{"compound": "Cu2Sn3SiN4", "space_group": "P3", "method": "r²SCAN+rVV10", "net moment [μB per atom]": 0.00}
{"compound": "tetragonal Fe₈PdRh₃", "space_group": "I4/mmm", "method": "r2SCAN", "net moment [μB per atom]": 2.29}
{"compound": "Ta4Mo2Fe7", "space_group": "R-3m", "method": "r2SCAN", "net moment [μB per atom]": 0.00}
{"compound": "BiRuF7", "space_group": "Pnnm", "method": "r²SCAN+rVV10", "net moment [μB per atom]": 0.00}
{"compound": "monoclinic LaSiSr₂", "space_group": "P2₁/c", "method": "r2SCAN", "remark": "the magnetic order is undecided", "net moment [μB per atom]": 0.14}
{"compound": "CuNiCoSnS4", "space_group": "P21/c", "method": "r²SCAN+rVV10", "net moment [μB per atom]": 0.00}
{"compound": "trigonal Mg₃N₄Ta₂", "space_group": "P3̄m1", "method": "r2SCAN", "remark": "the magnetic order is undecided", "net moment [μB per atom]": 0.14}
{"compound": "rhombohedral scandium sesquitelluride", "space_group": "R3̄c", "method": "r²SCAN+rVV10", "net moment [μB per atom]": 0.00}
{"compound": "rhombohedral Co₂In₂Si₃", "space_group": "R3̄m", "method": "r2SCAN", "net moment [μB per atom]": 0.00}
{"compound": "Al3TiO6", "space_group": "R32", "method": "r2SCAN", "net moment [μB per atom]": 0.00}
{"compound": "RbSmGaH7", "space_group": "P21", "method": "r2SCAN", "remark": "4f moments left out", "net moment [μB per atom]": 0.00}
{"compound": "tetragonal Co₃Ga", "space_group": "P4/mmm", "method": "r2SCAN", "net moment [μB per atom]": 1.28}
{"compound": "Ca38Mn7Bi15N15", "space_group": "P4/mmm", "method": "PBEsol", "net moment [μB per atom]": 0.00}
{"compound": "tetragonal Cu₄FeS₄", "space_group": "I4̄2m", "method": "r2SCAN", "net moment [μB per atom]": 0.44}
{"compound": "orthorhombic MnRh₃Sb₄", "space_group": "Pmc2₁", "method": "r²SCAN+rVV10", "remark": "the magnetic order is undecided", "net moment [μB per atom]": 0.47}
{"compound": "Ba2La2NbAs5", "space_group": "P21/m", "method": "r2SCAN", "net moment [μB per atom]": 0.00}